{"compound": "RuTi", "space_group": "No. 221", "method": "DFT-r2SCAN", "Bader charge of Ru on the site beside 8 Ti and 6 Ru [e]": -1.40, "Bader charge of Ti on the site beside 8 Ru and 6 Ti [e]": 1.40}
{"compound": "α-cristobalite SiO2(101) with a surface Si–CH3 density of 4.9 nm⁻²", "system": "Ru atom (in O4Ru; bonded to 4 O) of reacted RuO4 (turned into CH3O4Ru (with CH3 from the slab, on Si)), surface concentration Γ = 0.61 nm⁻²", "method": "r2SCAN on r2SCAN+rVV10 geometries", "remark": "other products may be lower", "ground-state q_Bader(Ru) [e]": 1.91}